When the aqueous cleavage of the In-P bond of In(OH)2(H2O)-PH2 (a cluster model of InP) by OH⁻ (3 further explicit waters, etchant at 1 mol/L, hydrolysis) is calculated with ωB97M-V/C-PCM//B3LYP-D4 (remark: this method missed its lab check; the metal has fewer neighbors than in many solids, so may react far more easily than its film; the metal may hold too few waters; ωB97M-V's barriers on metals are below measured ones), the Gibbs energy barrier at 25 °C (largest rise from the reactants or any minimum reached first) is 108.3 kJ/mol and the log10 of the Eyring rate per bond in s⁻¹ (25 °C, 1 mol/L of etchant) is -6.2.
When the aqueous cleavage of the Si-Si bond of SiH(OSiH3)2-SiH3 (a cluster model of silicon's native oxide) by water (helped by NH3) (1 M etchant, 3 more waters treated explicitly, associative channel) is calculated with ωB97M-V/SMD//B3LYP-D4 (remark: this method missed its lab check; the change with temperature is unreliable), the Gibbs energy barrier at 80 °C (largest rise from the reactants or any minimum reached first) is 63.1 kJ/mol and the log10 of the Eyring rate per bond in s⁻¹ (80 °C, 1 mol/L of etchant) is 3.5.
When silver replacing magnesium in rock salt magnesium oxide (charge +1, spin 1, about Oh symmetry, nucleus: Mg with 6 O at 2.06 to 2.11 Å, 4.25 Å from the atom with the most spin, mean of 6 alike) is calculated with PBEsol on HSE06 geometries, the quadrupole coupling eQVzz/h of ²⁵Mg is 0.93 MHz and the net spin on the atom (in its Voronoi cell) is 0.009 electrons.
When P42/nmc tetragonal Hf$_{0.5}$Zr$_{0.5}$O$_{2}$ containing 9.38% scandium and 9.38% vanadium on the metal sites (0 GPa, Hf$_{13}$Zr$_{13}$Sc$_{3}$V$_{3}$O$_{64}$ quasirandom supercell, single configuration) is calculated with r²SCAN+rVV10 (remark: this method missed its lab check), the energy relative to the polar Pca21 phase is -19.0 meV per formula unit.
When an O atom (bonded to 2 In and 1 Ga; 1.87 Å from the defect) at interstitial H (charge +1; as a hydroxyl; nearest metals Ga at 2.3 Å, In at 2.6 Å, In at 2.8 Å, Ga at 3.1 Å and In at 3.2 Å) in amorphous mixed oxide of indium, gallium and zinc in the atomic proportions 2:1:1 is calculated with r2SCAN (remark: such values missed their lab check; a learned potential made the glass; includes a lasting rearrangement of the glass), the quadrupole coupling C_Q of ¹⁷O is 3.49 MHz and the field-gradient asymmetry η is 0.12.
When MoI$_{4}$(a) → MoI$_{3}$(a) + I(a) on the Mo(110) surface with a preadsorbed silicon density of 10.7 atoms/nm² (slab cell with a surface area of 1.12 nm²) is calculated with rev-vdW-DF2, the Mo-I distance in the transition state (breaking bond) is 3.44 Å, the magnitude of the transition state's imaginary frequency (rigid slab) is 41 cm-1, the net Bader charge on the adsorbate in the transition state is -0.59 e and the zero-point correction to the forward barrier is -0.01 eV.
When polar orthorhombic (Pca2_1) HfO$_{2}$, Mg on 3.12% of cation sites, compensating O vacancies on 1.56% of O sites, uncompensated O vacancies on 1.56% of O sites (stress-free, single Hf$_{31}$MgO$_{62}$ special quasirandom structure, collective polarization reversal through the nonpolar tetragonal intermediate) is calculated with HSE06 on r²SCAN+rVV10 geometries, the calculated band gap (at the transition state) is 2.77 eV.
When an O atom (bonded to 1 In, 2 Ga and 1 Zn; 3.61 Å from the defect) at interstitial H (charge -1; as H on metal; nearest metals Zn at 1.7 Å, Ga at 1.9 Å, Zn at 2.4 Å, Ga at 2.5 Å and In at 3.4 Å) in amorphous mixed oxide of indium, gallium and zinc in the atomic proportions 1:2:1 is calculated with LAK on r²SCAN geometries (remark: such values missed their lab check; a learned potential made the glass; usually not the lowest form at this charge), the quadrupole coupling C_Q of ¹⁷O is -2.28 MHz.